Simulation summary

| crystal | symmetry | case | theory | remark | result |
|---|---|---|---|---|---|
| B2Ba2ClHoO6 | P21/m, #11 | - | hybrid DFT (HSE06) | - | electronic permittivity 3.01; refractive index 1.73; birefringence 0.085; reflectance below the gap 0.072; electronic polarisability 18.2 Å³ per formula unit |
| high-temperature BaO3Si | - | - | DFT (r2SCAN) | - | band edge's slope at 300 K (valence edge at a fixed lattice) 0.91 meV/K; band edge's zero point shift (valence edge at a fixed lattice) 416 meV; band edge's shift at 300 K (valence edge at a fixed lattice) 602 meV |
| Ba4Se3Si2Te5 | P1, #1 | - | r2SCAN + spin-orbit coupling | - | undoped conductivity over relaxation time (best conducting, 900 K) 0.00031 ×10¹⁸ per Ω m s; undoped conductivity over relaxation time (second, 900 K) 0.00028 ×10¹⁸ per Ω m s; undoped conductivity over relaxation time (third, 900 K) 6.9e-05 ×10¹⁸ per Ω m s |
| CuF2O6S2 | P-1, #2 | - | r2SCAN+rVV10 | - | mean phonon frequency (Cu) 193 cm-1; mean phonon frequency (S) 684 cm-1; mean phonon frequency (O) 525 cm-1; mean phonon frequency (F) 359 cm-1 |
| C2Li2O4 | P21/c, #14 | - | DFT (r2SCAN) | - | isochoric specific heat at 298 K 1.20 J/(g K) |
| FeNiO5P | Pnma, #62 | temperature: 300 K | r2SCAN+U | - | median free path (heat carriers) 37 nm; median speed (heat carriers) 3.4 km/s; median lifetime (heat carriers) 8.8 ps |
| PtSi3P2 | P1 | - | DFT (r2SCAN) | signs depend on the cell's orientation | electrons' part of the Pockels coefficient (r12) 1.26 pm/V; electrons' part of the Pockels coefficient (r61) 1.14 pm/V; electrons' part of the Pockels coefficient (r21) 0.61 pm/V; electrons' part of the Pockels coefficient (r41) -0.49 pm/V; electrons' part of the Pockels coefficient (r52) -0.53 pm/V; electrons' part of the Pockels coefficient (r62) 0.60 pm/V |
| Na2HPO3·5H2O | Pmn21, #31 | - | r2SCAN+rVV10 and r2SCAN | - | largest longitudinal e 0.21 C/m²; largest longitudinal d 4.8 pC/N; largest shear d 8.1 pC/N; size of hydrostatic d 3.4 pC/N; largest longitudinal g 118 mV m/N; largest thickness coupling k2 1.8 % |
| Ca5Zr3F22 | P21212 | - | DFT (r2SCAN) | signs depend on the cell's orientation | Pockels coefficient (r52) 0.22 pm/V; Pockels coefficient (r63) -0.19 pm/V; Pockels coefficient (r41) -0.01 pm/V |
| InLaMgTe3 | Cmcm, #63 | - | r2SCAN+rVV10 | has imaginary modes | most imaginary phonon frequency -16 cm-1; highest phonon frequency 280 cm-1; highest longitudinal phonon frequency at gamma 279 cm-1 |
| KGaH4 | Pnma | electrons | HSE06 + spin-orbit coupling | - | Seebeck coefficient at 300 K (doping 1e+18 per cm³) -635 μV/K; Seebeck coefficient at 300 K (doping 1e+19 per cm³) -438 μV/K; Seebeck coefficient at 300 K (doping 1e+20 per cm³) -249 μV/K; Seebeck coefficient at 300 K (doping 1e+21 per cm³) -91 μV/K |
| FeLiO4Si | Pc, #7 | - | r2SCAN+U and HSE06 | signs depend on the cell's orientation | piezoelectric stress coefficient (e11) -0.71 C/m²; piezoelectric stress coefficient (e12) 0.20 C/m²; piezoelectric stress coefficient (e13) 0.24 C/m²; piezoelectric stress coefficient (e15) 0.05 C/m²; piezoelectric stress coefficient (e24) -0.04 C/m²; piezoelectric stress coefficient (e26) 0.17 C/m² |
| BCaN3Sr2 | P4/mmm, #123 | - | r2SCAN + spin-orbit coupling | - | undoped conductivity over relaxation time (900 K) 0.0042 ×10¹⁸ per Ω m s |
| LiSr2(CN2)I3 | Fd-3m | - | DFT (r2SCAN) | - | highest phonon frequency 2091 cm-1; mean phonon frequency 288 cm-1; Debye temperature of the mean phonon frequency 552 K; widest phonon gap 726 cm-1; zero point energy 53.5 meV/atom; isochoric specific heat at 298 K 0.316 J/(g K) |
| GeRb2S3 | C2/m, #12 | - | r2SCAN+rVV10 | - | vibrational free energy (50 K) 29 meV/atom; vibrational free energy (100 K) 23 meV/atom; vibrational free energy (200 K) -1 meV/atom; vibrational free energy (298 K) -37 meV/atom; vibrational free energy (600 K) -187 meV/atom; vibrational free energy (1000 K) -445 meV/atom |
| Cl6MoNa3 | P-31c, #163 | - | r2SCAN+U+rVV10 | - | rms displacement at 298 K (Na, c) 0.167 Å; rms displacement at 298 K (Na, perpendicular to c) 0.159 Å; rms displacement at 298 K (Mo, c) 0.128 Å; rms displacement at 298 K (Mo, perpendicular to c) 0.125 Å; rms displacement at 298 K (Cl, c) 0.159 Å; rms displacement at 298 K (Cl, perpendicular to c) 0.159 Å |
| AlGa4Rh | I4/mcm, #140 | - | DFT (r2SCAN) | - | plasma energy 4.1 eV; root mean square Fermi speed 0.52 ×10⁶ m/s; coupling weighted logarithmic mean phonon energy 13 meV; coupling weighted root mean square phonon energy 16 meV; lambda times mean square phonon energy 220 meV²; phonon energy below which half of lambda lies 14 meV |
| Mg3NP | R-3c, #167 | - | DFT (r2SCAN) | - | mean electronic permittivity 7.65 |
| MgAl2GeN4 | I-42m | - | DFT (r2SCAN) | - | nearest neighbours (Ge–N) 1.87 Å; nearest neighbours (Al–N) 1.90 Å; nearest neighbours (Mg–N) 2.06 Å |
| rock-salt HNa | - | - | DFT (r2SCAN) | - | nearest neighbours (Na–H) 2.40 Å |
| BiCoO5P | P21/c, #14 | temperature: 600 K | r2SCAN+U | - | frequency below which heat is carried (50%) 45 cm-1; frequency below which heat is carried (90%) 254 cm-1 |
| CuHg2InS4 | Pmn21, #31 | - | r2SCAN + spin-orbit coupling | The undoped crystal's own electrons and holes change the coefficient by 10 μV/K or more up to 10¹⁹ per cm³ at 300 K, up to 10²⁰ at 600 K and up to 10²⁰ at 900 K, and the second set's often at heavier doping and lower temperature too. Those values, of which some even have their sign reversed, hang on the gap, and on giving electrons and holes the same relaxation time. r2SCAN usually makes a gap too narrow. HSE06 gives these bands a gap of 0.73 eV | undoped Seebeck coefficient (300 K) -82 μV/K; undoped Seebeck coefficient (600 K) -80 μV/K; undoped Seebeck coefficient (900 K) -81 μV/K |
| Li2O6PaW | P-1, #2 | - | DFT (r2SCAN) | - | rms displacement at 298 K (Li, a) 0.107 Å; rms displacement at 298 K (Li, b) 0.110 Å; rms displacement at 298 K (Li, c) 0.134 Å; rms displacement at 298 K (Pa, a) 0.067 Å; rms displacement at 298 K (Pa, b) 0.066 Å; rms displacement at 298 K (Pa, c) 0.060 Å |
| O3-CrKS2 | - | temperature: 300 K | DFT (r2SCAN) | - | median free path (heat carriers) 24 nm; median speed (heat carriers) 3.0 km/s; median lifetime (heat carriers) 7.3 ps |